Computed values

- RuO$_4$/a-SiO$_2$ with 4.1 surface OH groups per nm², coverage 0.69 per nm², intact: rev-vdW-DF2//r2SCAN+rVV10 (remark: the same calculation in r2SCAN+rVV10 missed its lab check; one small patch, and a learned potential made the glass; the surface is metastable, as it has a lower form) adsorption energy E$_{ads}$ (negative = exothermic) -0.50 eV
- Si$_2$H$_6$ on Mo(110) precovered with 0.5 ML O in threefold hollow sites, (2×1) cell, coverage 0.89 per nm², intact: rev-vdW-DF2 (remark: not checked against measurements; partly dissociated, with a bond stretched by over 18%) adsorption energy E$_{ads}$ (negative = exothermic) -1.64 eV
- HCl on chlorine-terminated monoclinic HfO$_2$($\bar{1}$11) with terminal and bridging Cl densities of 2.3 and 6.9 per nm², coverage 0.76 per nm², intact: RPBE-D3//r2SCAN+rVV10 (remark: not checked against measurements) adsorption energy E$_{ads}$ (negative = exothermic) -0.25 eV
- Al(NMe2)3 adsorbed on bare anatase TiO2(101), coverage 0.86 per nm², intact: r2SCAN+rVV10 (remark: not checked against measurements; the gap nearly closes, so it's sensitive to the cell and method; counts from the monomer, though the vapour can be largely dimers; at best metastable, as a reacted form is lower in r2SCAN+rVV10) adsorption energy E$_{ads}$ (negative = exothermic) -3.17 eV
- HfCl$_4$ adsorbate on hydroxylated α-phase Al$_2$O$_3$(1$\bar{1}$02) with surface densities of 4.1 nm⁻² terminal OH and 4.1 nm⁻² bridging OH, coverage 0.82 per nm², intact: ωB97M-V//r2SCAN+rVV10 (remark: not checked against measurements; a bond of the surface opens) adsorption energy E$_{ads}$ (negative = exothermic) -3.65 eV
- BF3 adsorbed on Ru(0001), with a quarter layer of O in hcp hollows (2×2), coverage 0.99 per nm², intact: r2SCAN+rVV10 (remark: not checked against measurements) adsorption energy E$_{ads}$ (negative = exothermic) -0.76 eV
- aniline adsorbed on fluorinated monoclinic ZrO2(-111), with 18.0 F per nm², coverage 0.75 per nm², intact: HSE06-D3//r2SCAN+rVV10 (remark: not checked against measurements; the surface is metastable, as it has a lower form; a bond of the surface opens) adsorption energy E$_{ads}$ (negative = exothermic) -1.52 eV
- SF$_6$ adsorbed on Si(111)-(1×1)-H with monolayer H termination of the top Si atoms, coverage 0.87 per nm², intact: rev-vdW-DF2//r2SCAN+rVV10 (remark: not checked against measurements) adsorption energy E$_{ads}$ (negative = exothermic) -0.15 eV
- N$_2$ adsorbed on the TiSi$_2$ (131) facet terminated by silicon and titanium (C54 structure, a axis shortest, c axis longest): RPBE//rev-vdW-DF2 (remark: the same calculation in rev-vdW-DF2 missed its lab check) E$_{ads}$ (negative if bound) -0.14 eV, ΔE$_{form}$ (ref. NH$_3$(g) and H$_2$(g)) 1.47 eV
- adsorbed CH$_4$ on unpassivated Ge(100) with a p(2×2) buckled-dimer reconstruction, coverage 0.78 per nm², intact: ωB97M-V//r2SCAN+rVV10 (remark: the same calculation in r2SCAN+rVV10 missed its lab check) adsorption energy E$_{ads}$ (negative = exothermic) -0.23 eV
- TaF5 adsorbed on Si-terminated TaSi2(10-12): optB88-vdW//rev-vdW-DF2 (remark: the same calculation in rev-vdW-DF2 missed its lab check) E$_{ads}$ (negative if bound) -0.85 eV, formation energy referenced to solid Ta and gas-phase HF and H$_2$ -6.58 eV
- H$_2$S adsorbate on a substrate-free WSe$_2$ monolayer, coverage 0.66 per nm², intact: rev-vdW-DF2//r2SCAN+rVV10 (remark: not checked against measurements) adsorption energy E$_{ads}$ (negative = exothermic) -0.16 eV
- H$_2$ on the (0001) face of β-Si$_3$N$_4$ with surface densities of 6.0 nm⁻² F and 6.0 nm⁻² NH, coverage 0.67 per nm², intact: RPBE-D3//r2SCAN+rVV10 (remark: not checked against measurements) adsorption energy E$_{ads}$ (negative = exothermic) -0.10 eV
- SiMe3(NHSiMe3) adsorbed on bare RuAl(110), coverage 1.00 per nm², intact: vdW-DF2 (remark: the same calculation in r2SCAN+rVV10 missed its lab check; at best metastable, as a reacted form is lower in r2SCAN+rVV10) adsorption energy E$_{ads}$ (negative = exothermic) -0.76 eV
- AlHMe2 adsorbed on bare cubic TaN(100), distorted, coverage 0.65 per nm², intact: vdW-DF2 (remark: the same calculation in r2SCAN+rVV10 missed its lab check; the thin slab distorts; counts from the monomer, though the vapour can be largely dimers; the surface is metastable, as it has a lower form) adsorption energy E$_{ads}$ (negative = exothermic) -2.12 eV
- HCN adsorbed on Al/Co-terminated CoAl(110): RPBE//rev-vdW-DF2 (remark: the same calculation in rev-vdW-DF2 missed its lab check) E$_{ads}$ (negative if bound) -1.47 eV, reaction energy to form it from the gases CH$_4$, NH$_3$ and H$_2$ 1.73 eV